{"compound": "ordered Sc0.5Al0.5N", "space_group": "#156", "system": "keeping the GaAlN2 lattice", "method": "GGA-PBE", "remark": "without LO-TO splitting", "ω_max(Γ) [cm⁻¹]": 757}